First-principles data

Cu4HgSn in #216 by r²SCAN => bulk modulus 115 GPa
CuGe2P3 in #44 by r2SCAN+rVV10 => bulk modulus 93 GPa; vs expt.: CuGe2P3 (E1, F-43m): bulk modulus = 86.7 GPa
CoS2 in Pa-3 by r²SCAN => bulk modulus 116 GPa; vs expt.: bulk modulus = 118.3 GPa (cattierite, single crystal, linear P-V fit to 3.6 GPa, static compression)
Ti2Ge in #189 by r²SCAN => bulk modulus 141 GPa
YCuS2 in #156 by r²SCAN => bulk modulus 80 GPa
HfP in P-6m2 by PBEsol => bulk modulus 147 GPa
Cd4Sb4AsP3 in #5 by r²SCAN => bulk modulus 45 GPa
Tl2ZnSnTe4 in I-42m by r2SCAN+rVV10 => bulk modulus 28 GPa